We ran PBEsol on an Ag3In8Ga(021) slab in C2 and found that its surface energy is 0.65 J/m2.
When a CsTaW2N6(101) slab in I4_1/amd is calculated with r2SCAN, the surface energy is 1.45 J/m2.
We ran r2SCAN on a Ta2Nb4PtAl(120) slab in Pmmm and found that its surface energy is 2.41 J/m2.
When the (100) surface of Pb2TiO6 in P42/mnm is calculated with r2SCAN+U, the surface energy is 0.92 J/m2.
We ran r2SCAN+rVV10 on the (010) surface of KHTe in Pbca and found that its surface energy is 0.14 J/m2.
We ran r2SCAN on the (311) surface plane of antimony phosphide (SbP) in Fm-3m and found that its surface energy is 0.24 J/m2.
We ran r2SCAN+rVV10 on the (11-20) surface of In4Se3S in P63mc and found that its surface energy is 0.77 J/m2.
We ran r2SCAN+rVV10 on a TlYTe2(10-14) slab in R-3m and found that its surface energy is 0.43 J/m2.